Simulation summary

When triclinic La4AlGa3O12 (#2) is calculated with AM05 (remark: doubtful: it includes the strain energy of another functional's geometry), the mixing energy relative to LaGaO3 and LaAlO3 in the Pnma structure is 5.259 meV atom⁻¹.